Calculated properties

compound & case & theory & remark & core-level F 1s binding energy (from the vacuum level of the adsorbate-free surface, calibrated to one measured line) [eV] \\
\hline
hydroxylated m-HfO$_2$(001) at a bridging OH coverage of 7.6 nm⁻² & F atom (bonded to Hf of the surface) of reacted F2 (split into 2 × F (on Hf)), adsorbate coverage of 0.95 per nm² & HSE06 ΔSCF on r²SCAN+rVV10 geometries & its lab check passed, but had no case like this; other products may be lower & 688.50 \\